r²SCAN+rVV10 run on amorphous SiO2 surface with an OH density of 4.1 nm⁻², inhibitor layer of trimethoxy(phenyl)silane (bound by SiPh(OMe)3 + H* → SiC8H11O2* + CH4O), 1.45 nm² periodic slab, molecular surface concentration 0.7 nm⁻² (remark: one patch of a glass that a learned potential made; the slab has a lower form; this layer may not form) finished: mean d_Si-O at the adsorbate-surface interface = 1.63 Å, average total Bader charge of the largest chemisorbed fragment of a molecule = 0.90 e, inhibitor-induced change in the dipole moment of the cell, relative to the uninhibited surface, positive if its positive end points away from the surface = 0.22 e Å